Simulation summary

At the DFT-PBEsol level, Cu2GaAlTe4 (I-4) shows a formation energy of -0.27 eV/atom.
At the PW91 level, ZnY2SnS6 (P-6m2, #187) (remark: doubtful: it includes the strain energy of another functional's geometry) shows a formation energy of -1.13 eV/atom.